Formula; Symmetry; System; Method; Remark; Result
ScTiO; P4/nmm; -; hybrid DFT (HSE06); -; calculated band gap 0.00 eV
MoSTe; -; 2D slab; hybrid DFT (HSE06); -; ionization potential 5.55 eV
Cd4Hg3S6Se; P1; P_S center (site 6 of 6), 1 in 12; PET-OMat-S (machine-learned potential); -; substitution energy 1.43 eV
Cd2ZnS3 (10-10) surface; P63mc; 3.5 Å film; HSE12; -; calculated band gap 3.47 eV
V3SiC; Cmcm; P_C center, 1 in 6; hybrid DFT (HSE06); -; density of states within about 0.4 eV of the Fermi level 0.433 states/eV per atom
Pd2CuIn (100) surface; I4/mmm; 6.1 Å film; hybrid DFT (HSE06); -; calculated band gap 0.00 eV
La2CuSi; R3m; -; DFT (PBEsol); -; "elastic constant C13 43.44 GPa; elastic constant C33 46.25 GPa; elastic constant C44 40.54 GPa; Poisson's ratio (Hill average) 0.251; longitudinal speed of sound in a polycrystal 3.721 km/s; transverse speed of sound in a polycrystal 2.146 km/s"
MgIr2In; Fm-3m; -; OFR2; -; density of states within about 0.4 eV of the Fermi level 0.355 states/eV per atom
PtCu2Al; I-4m2; neutral Cu-on-Al antisite, 32-atom cell; DFT (PBEsol); -; density of states within about 0.4 eV of the Fermi level 0.322 states/eV per atom
CuZn2Al (100) surface; I4/mmm; 5.6 Å film; hybrid DFT (HSE06); doubtful; density of states within about 0.2 eV of the Fermi level 0.291 states/eV per atom
AuSn3Sb (001) surface; P21/c; 12.0 Å film; DFT (PBEsol); -; "mean distance to the nearest neighbour 2.798 Å; distance between the film's outermost nuclei 11.50 Å; shortest distance between two atoms 2.689 Å"
SrLa4Te5 (100) surface; I4/mmm; 9.1 Å film; hybrid DFT (HSE06); -; density of states within about 0.2 eV of the Fermi level 0.520 states/eV per atom